Stillinger-Weber (force field) run on ZnHgSe2 [P3m1] finished: incompressibility = 59 GPa
PBEsol run on Ge1 Hf1 O8 Pb2 [Cmmm] finished: incompressibility = 173 GPa
HSE06 run on Ba2Ag [I4/mmm] finished: incompressibility = 15 GPa
PET-OMAD-S (machine-learned potential) run on 3C-SiC [F-43m] finished: incompressibility = 213 GPa [expt.: bulk modulus 220 GPa (β)]
PET-MAD-S 1.6 (machine-learned potential) run on Cl1 F2 K3 [P-3m1] finished: incompressibility = 28 GPa
PBEsol run on CaHfN2 [P4/nmm] finished: incompressibility = 126 GPa
PET-OMat-S (machine-learned potential) run on O4 Sr3 V1 [P2/c] finished: incompressibility = 94 GPa
SevenNet-l3i5 (machine-learned potential) run on Cd1 O6 Pb1 Y2 [R3] finished: incompressibility = 120 GPa
PET-MAD-S 1.6+D3(BJ) (machine-learned potential) run on ordered In0.5Ga0.5S0.5Se0.5 [Pm] finished: incompressibility = 34 GPa
PET-MAD-S 1.6 (machine-learned potential) run on Br6 In2 Pb1 [R3] finished: incompressibility = 11 GPa
r²SCAN run on ordered SrTe0.4S0.4Se0.2 [C2/m] finished: incompressibility = 42 GPa
r²SCAN run on YPtSb [F-43m] finished: incompressibility = 108 GPa